DFT (r2SCAN) gives Hf4AuC2Sb (P-6m2) an interband contribution to ε_2 at 0.5 eV of 71, an interband contribution to ε_2 at 0.75 eV of 68, an interband contribution to ε_2 at 1 eV of 34, an interband contribution to ε_2 at 1.25 eV of 33, an interband contribution to ε_2 at 1.5 eV of 22 and an interband contribution to ε_2 at 2 eV of 17.
DFT (r2SCAN) gives ZrNbAl4 (F-43m) an interband contribution to ε_2 at 3 eV of 21 and an interband contribution to ε_2 at 5 eV of 12.
DFT (r2SCAN) predicts that Sc6Pd5Cu (Immm) has an interband contribution to ε_2 at 0.5 eV of 25, an interband contribution to ε_2 at 0.75 eV of 11, an interband contribution to ε_2 at 1 eV of 13, an interband contribution to ε_2 at 1.25 eV of 12, an interband contribution to ε_2 at 1.5 eV of 7.2 and an interband contribution to ε_2 at 2 eV of 5.2.
DFT (r2SCAN) gives Au2Zn3Al (Cmcm) an interband contribution to ε_2 at 3 eV of 18 and an interband contribution to ε_2 at 5 eV of 3.9.
DFT (r2SCAN) predicts that ordered Zr0.5Ti0.5Si (Pmn21) has an interband contribution to ε_2 at 0.5 eV of 68, an interband contribution to ε_2 at 0.75 eV of 47, an interband contribution to ε_2 at 1 eV of 38, an interband contribution to ε_2 at 1.25 eV of 30, an interband contribution to ε_2 at 1.5 eV of 26 and an interband contribution to ε_2 at 2 eV of 18.
DFT (r2SCAN) gives Ag5Te4 (I4/m) an interband contribution to ε_2 at 3 eV of 8.5 and an interband contribution to ε_2 at 5 eV of 6.7.
DFT (r2SCAN) gives TiIr5Al4 (P4/mmm) an interband contribution to ε_2 at 3 eV of 14 and an interband contribution to ε_2 at 5 eV of 10.
DFT (r2SCAN) predicts that Sc6As5S (C2/m) has an interband contribution to ε_2 at 0.5 eV of 0.90, an interband contribution to ε_2 at 0.75 eV of 1.0, an interband contribution to ε_2 at 1 eV of 3.3, an interband contribution to ε_2 at 1.25 eV of 7.7, an interband contribution to ε_2 at 1.5 eV of 9.3 and an interband contribution to ε_2 at 2 eV of 11.
DFT (r2SCAN) predicts that La2Ni4PtGe3 (P-4m2) has an interband contribution to ε_2 at 0.5 eV of 71, an interband contribution to ε_2 at 0.75 eV of 32, an interband contribution to ε_2 at 1 eV of 25, an interband contribution to ε_2 at 1.25 eV of 25, an interband contribution to ε_2 at 1.5 eV of 19 and an interband contribution to ε_2 at 2 eV of 17.
DFT (r2SCAN) gives Sr3Pt4Si2 (C2/m) an interband contribution to ε_2 at 0.5 eV of 69, an interband contribution to ε_2 at 0.75 eV of 44, an interband contribution to ε_2 at 1 eV of 26, an interband contribution to ε_2 at 1.25 eV of 17, an interband contribution to ε_2 at 1.5 eV of 13 and an interband contribution to ε_2 at 2 eV of 11.
DFT (r2SCAN) gives HfPt6Sb (P4/mmm) an interband contribution to ε_2 at 0.5 eV of 22, an interband contribution to ε_2 at 0.75 eV of 19, an interband contribution to ε_2 at 1 eV of 22, an interband contribution to ε_2 at 1.25 eV of 23, an interband contribution to ε_2 at 1.5 eV of 27 and an interband contribution to ε_2 at 2 eV of 28.
DFT (r2SCAN) gives Ag3Zn5 (Cmmm) an interband contribution to ε_2 at 3 eV of 7.2 and an interband contribution to ε_2 at 5 eV of 2.6.
DFT (r2SCAN) gives Y3Rh3InSn2 (Amm2) an interband contribution to ε_2 at 3 eV of 13 and an interband contribution to ε_2 at 5 eV of 8.4.
DFT (r2SCAN) gives BaNi2Al2 (P4/nmm) an interband contribution to ε_2 at 3 eV of 9.0 and an interband contribution to ε_2 at 5 eV of 4.3.
DFT (r2SCAN) gives NiAu2Zn5 (I4/mmm) an interband contribution to ε_2 at 3 eV of 15 and an interband contribution to ε_2 at 5 eV of 5.8.
DFT (r2SCAN) gives CuAu5Si (P4/mmm) an interband contribution to ε_2 at 0.5 eV of 98, an interband contribution to ε_2 at 0.75 eV of 42, an interband contribution to ε_2 at 1 eV of 26, an interband contribution to ε_2 at 1.25 eV of 20, an interband contribution to ε_2 at 1.5 eV of 20 and an interband contribution to ε_2 at 2 eV of 9.5.
DFT (r2SCAN) gives Y6Au2Se3S (C2/m) an interband contribution to ε_2 at 3 eV of 4.6 and an interband contribution to ε_2 at 5 eV of 6.9.
DFT (r2SCAN) gives Ca8Mg2In (Imm2) an interband contribution to ε_2 at 0.5 eV of 81, an interband contribution to ε_2 at 0.75 eV of 43, an interband contribution to ε_2 at 1 eV of 31, an interband contribution to ε_2 at 1.25 eV of 21, an interband contribution to ε_2 at 1.5 eV of 14 and an interband contribution to ε_2 at 2 eV of 8.0.
DFT (r2SCAN) predicts that CaPd3Al (Cm) has an interband contribution to ε_2 at 3 eV of 9.9 and an interband contribution to ε_2 at 5 eV of 5.2.
DFT (r2SCAN) gives MgAg8Sn2 (Immm) an interband contribution to ε_2 at 3 eV of 6.2 and an interband contribution to ε_2 at 5 eV of 3.4.
DFT (r2SCAN) gives La3YPt8 (R3m) an interband contribution to ε_2 at 0.5 eV of 71, an interband contribution to ε_2 at 0.75 eV of 64, an interband contribution to ε_2 at 1 eV of 45, an interband contribution to ε_2 at 1.25 eV of 28, an interband contribution to ε_2 at 1.5 eV of 29 and an interband contribution to ε_2 at 2 eV of 26.
DFT (r2SCAN) predicts that MgCu2As2 (I4/mmm) has an interband contribution to ε_2 at 3 eV of 8.2 and an interband contribution to ε_2 at 5 eV of 7.6.
DFT (r2SCAN) predicts that Sc4AsS4 (I4/m) has an interband contribution to ε_2 at 3 eV of 5.3 and an interband contribution to ε_2 at 5 eV of 6.6.
DFT (r2SCAN) predicts that BaMg9Ag2 (I41/amd) has an interband contribution to ε_2 at 3 eV of 6.2 and an interband contribution to ε_2 at 5 eV of 1.5.